Computed values

formula; symmetry; theory; remark; result
Mn4Ta2O9; P-3c1; r2SCAN+U; -; mean atomic volume 11.7 Å3/atom
In3O4; R3m; r2SCAN meta-GGA; -; magnetization M 0.00 Bohr magnetons per atom
Li4CaF6; P4/mmm; r2SCAN meta-GGA; -; E_form -3.39 eV atom⁻¹
La2TiAu4O2; Ccce; r2SCAN meta-GGA; -; computed Eg 0.00 eV
NbNiC; P4/mmm; DFT (PBEsol); -; E_form -0.36 eV atom⁻¹
Cs8AuTl3In5Ga3; R3c; r2SCAN+rVV10; -; E_form -0.27 eV atom⁻¹
RuInAs2; P-3m1; r2SCAN+rVV10; -; E_form -0.12 eV atom⁻¹
NiMo2O6; Pbcn; r2SCAN+U; -; mean atomic volume 10.9 Å3/atom
La2Yb2Te5; Pnma; r2SCAN+rVV10; -; "density ρ 7.16 g/cc; decomposition energy ΔEd (compound minus competing phases) 59 meV per atom; atomisation energy per atom 4.63 eV atom⁻¹; density of states at the Fermi level 0.60 per eV per atom"
YTaF8; P2_1/c; r2SCAN+rVV10; -; "density ρ 5.54 g/cc; decomposition energy ΔEd (compound minus competing phases) -13 meV per atom; atomisation energy per atom 5.90 eV atom⁻¹"
Lu2HgSiO6; P-1; r2SCAN+rVV10; -; mean atomic volume 12.8 Å3/atom
WMo3N6; P6_322; r2SCAN meta-GGA; -; "density ρ 8.42 g/cc; decomposition energy ΔEd (compound minus competing phases) 27 meV per atom; atomisation energy per atom 5.87 eV atom⁻¹; density of states at the Fermi level 0.06 per eV per atom"
Mn2Ir; I4/mmm; r2SCAN meta-GGA; -; "largest site-resolved magnetic moment 3.71 μ_B; magnetization 0.00 T; magnitude of the spin polarisation of the Fermi-level density of states 0.00 %; min(E_non-FM) − EFM -348 meV per magnetic atom"
Hf3MoN6; Ia-3; r2SCAN meta-GGA; -; magnetization M 0.00 Bohr magnetons per atom
Cu2FeAlO5; Cc; r2SCAN+U; -; "density ρ 5.26 g/cc; decomposition energy ΔEd (compound minus competing phases) 105 meV per atom"
MgZr2SnO6; R-3; r2SCAN+rVV10; -; magnetization M 0.00 Bohr magnetons per atom
AcTlPo2; R-3m; r2SCAN+rVV10; -; magnetization M 0.00 Bohr magnetons per atom
VPt2Al3; R-3m; r2SCAN meta-GGA; the magnetic order is undecided; "largest site-resolved magnetic moment 2.14 μ_B; magnetization 0.12 T; magnitude of the spin polarisation of the Fermi-level density of states 42 %; min(E_non-FM) − EFM 0.0 meV per magnetic atom"
(11-20) CdAlSbSe surface; R3m; r2SCAN+rVV10; -; surface energy γ 0.58 J m-2
SnTeS4; P2/c; r2SCAN meta-GGA; -; E_form -0.18 eV atom⁻¹
(1 1 0) Ga2IrO6 surface; P4_2/mnm; r2SCAN meta-GGA; -; surface energy γ 0.78 J m-2
CuHg(SeO3)2; P2_1/c; HSE06 hybrid DFT; -; computed smallest direct gap 3.87 eV
Na7VO6; P4_2/nnm; HSE06 hybrid DFT; -; computed Eg 2.78 eV
CaCrSb; P4/nmm; HSE06 hybrid DFT; -; computed Eg 0.57 eV